Computed values

Q: What does DFT (r2SCAN) give for the neutral B vacancy in B2FeRh5Ti2 (P4/mbm, No. 127) (40-site supercell) (remark: doubtful: the cells may be in different spin or electronic states, so their differences needn't come from the stated change)?
A: The N(E) within ~0.4 eV of EF is 0.604 states/eV per atom, the spin polarization near EF is -8.73 % and the total magnetic moment per cell is 20.48 μB.

Q: What does hybrid DFT (HSE06) give for a Rh dopant on a Si site in linzhiite (FeSi2) (site fraction 1/16)?
A: The N(E) within ~0.4 eV of EF is 0.175 states/eV per atom.

Q: What does DFT (r2SCAN) give for the neutral Pt vacancy (next to 4 Cu, 5 Pt and 3 Y) in Cu5Pt5Y2 (Pmmm, No. 47) (24-site supercell)?
A: The N(E) within ~0.4 eV of EF is 0.354 states/eV per atom.

Task: estimate the HSE12s result for Ni6P4Sc (P-6m2, No. 187).
Answer: N(E) within ~0.4 eV of EF 0.291 states/eV per atom

Q: What does vdW-DF3-opt2 give for the neutral Pt vacancy in GaMg2O6Pt (R3, No. 146) (40-site supercell)?
A: The N(E) within ~0.4 eV of EF is 0.463 states/eV per atom.

Q: What does DFT (LDA) give for a Zr dopant on a Ta site in Ge2TaTiV2 (P4mm, No. 99) (site fraction 1/4)?
A: The N(E) within ~0.4 eV of EF is 0.541 states/eV per atom.

Q: What does N12 give for Mn6Pt2PdNi (P4mm) (remark: doubtful)?
A: The N(E) within ~0.4 eV of EF is 1.016 states/eV per atom, the spin polarization near EF is -3.20 % and the highest spin magnetic moment among all atomic sites is 3.575 μB.

Q: What does r2SCAN+SOC give for a neutral Se antisite on the As site (site 2 of 2) in As2BiSeY4 (P2/m, No. 10) (32-site supercell)?
A: The N(E) within ~0.4 eV of EF is 0.294 states/eV per atom.

Q: What does hybrid DFT (HSE06) give for Cu4LaRh2 (I4/mmm, No. 139)?
A: The N(E) within ~0.4 eV of EF is 0.580 states/eV per atom.

Q: What does MN15-L give for a C dopant on a N site (site 5 of 5) in Al2AsGa4N5 (P3m1, No. 156) (site fraction 1/15)?
A: The N(E) within ~0.4 eV of EF is 0.040 states/eV per atom.

Task: estimate the DFT (r2SCAN) result for In3S2Te2 (P-1, No. 2).
Answer: N(E) within ~0.4 eV of EF 0.227 states/eV per atom

Task: estimate the DFT (LDA) result for the neutral La vacancy in InLaY2 (I-4m2, No. 119) (36-site supercell).
Answer: N(E) within ~0.4 eV of EF 1.230 states/eV per atom